First-principles data

Compound & Space group & Case & Functional & Result \\
\hline
CrFe$_2$Ni$_9$ & P4/mmm, tetragonal & - & r²SCAN & density of states within about 0.4 eV of the Fermi level 0.736 states/eV per atom; spin polarisation near the Fermi level -4.41 %; largest spin moment on one atom 3.213 μB \\
BaSrPbS$_4$ & P2$_1$/m, monoclinic & - & r²SCAN & density 4.504 g/cm³; mean distance to the nearest neighbour 2.636 Å; lattice constant a 7.172 Å; lattice constant b 7.026 Å; lattice constant c 8.594 Å; β of the conventional cell 107.4 ° \\
(010) BaSn$_5$Te$_6$ surface & C2/m, monoclinic & 13.6 Å thick film & HSE & ionization energy 5.06 eV \\
LaAg$_2$Al$_2$ & P4/nmm, tetragonal & - & r²SCAN & volume 21.3 Å³/atom \\
KAuC2 & P4/mmm & (110) surface, 9.0 Å film & HSE & mean distance to the nearest neighbour 1.883 Å; distance between the film's outermost nuclei 6.119 Å; shortest distance between two atoms 1.235 Å \\
Mg$_2$TiSiN$_4$ & Pmn2$_1$, orthorhombic & - & AM05 & calculated band gap 2.67 eV \\
Pd$_5$Ag$_2$Te & I4mm, tetragonal & I on the Te site, 1 out of 4 & r2SCAN+D3(BJ)-ATM+SOC & density of states within about 0.4 eV of the Fermi level 0.450 states/eV per atom \\
KVN$_2$ & I4$_1$/amd, tetragonal & - & OFR2 & volume 17.3 Å³/atom \\